Formula	Space group	Theory	Result
Hf3Si5C8	#156	PET-MAD-S 1.6 (machine-learned potential)	lowest optical phonon frequency at Γ (imaginary shown as negative) 29.78 cm-1
ScAl5N6	#157	DFT-r2SCAN	lowest optical phonon frequency at Γ (imaginary shown as negative) 233.0 cm-1; directionally averaged lattice thermal conductivity κL at 300 K 80.01 W m-1 K-1; 300 K lattice thermal conductivity (LTC) transverse to the c axis 76.18 W m-1 K-1; c-axis lattice thermal conductivity at 300 K 87.67 W m-1 K-1; directionally averaged lattice thermal conductivity at 300 K without isotope scattering 80.06 W m-1 K-1
ordered HgSe0.4Te0.6	#160	DFT (LDA)	lowest optical phonon frequency at Γ (imaginary shown as negative) 16.16 cm-1
LaCo2SiAs	#107	DFT-PBEsol	lowest optical phonon frequency at Γ (imaginary shown as negative) 139.6 cm-1
Co4HfNbSi4	Cmmm	DFT-PBEsol	lowest optical phonon frequency at Γ (imaginary shown as negative) 115.4 cm-1; e-ph coupling constant 0.209; electron mean free path (EMFP) at 300 K 9.557 nm
Mg2LaAg	#216	DFT-r2SCAN	lowest optical phonon frequency at Γ (imaginary shown as negative) 87.19 cm-1
IrNi7	#225	DFT-r2SCAN	lowest optical phonon frequency at Γ (imaginary shown as negative) 109.9 cm-1
TiZnAl	Immm	DFT-PBEsol	lowest optical phonon frequency at Γ (imaginary shown as negative) 94.30 cm-1; e-ph coupling constant 0.178; electron mean free path (EMFP) at 300 K 10.18 nm